According to DFT (r2SCAN), KBaSnTaO6 in F-43m has an electron effective mass m* of 0.40 m_e.
At the HSE06 with spin-orbit coupling where it matters, over all directions level, BaMg3Ga2Ge2O10ClF in P21 (carriers: electrons) shows an electron effective mass m* of 0.40 m_e.
At the HSE06 with spin-orbit coupling where it matters, over all directions level, Ga2AlIrO6 in P21/m (carriers: electrons) shows an electron effective mass m* of 0.36 m_e.
According to r2SCAN+rVV10, Mg4MnTe5 in I-4 has an electron effective mass m* of 1.04 m_e.
According to r2SCAN+rVV10, Al4Ge3Sb4SiO24 in Pmm2 has an electron effective mass m* of 0.35 m_e.
At the r2SCAN, without spin-orbit coupling, over all directions level, CaO in P63/mmc shows an electron effective mass m* of 0.74 m_e. When CaO (phase not stated) is measured, the electron mass is 0.5 m_e (700 K, Hall mobility).
At the HSE06 with spin-orbit coupling where it matters, over all directions level, wolframite InTaO4 in P2/c shows an electron effective mass m* of 1.08 m_e.
At the r2SCAN+rVV10 level, InBrCl2 in Fddd shows an electron effective mass m* of 0.48 m_e.
According to r2SCAN+rVV10, Rb2TeO3 in P21/c has an electron effective mass m* of 2.24 m_e.
According to r2SCAN+rVV10, GaSbO4 in P21212 has an electron effective mass m* of 0.25 m_e.
According to r2SCAN, without spin-orbit coupling, over all directions, Mg2HgCdS4 in I-42m has an electron effective mass m* of 0.23 m_e.
According to r2SCAN+rVV10, GeSiO4 in P3121 has an electron effective mass m* of 0.48 m_e.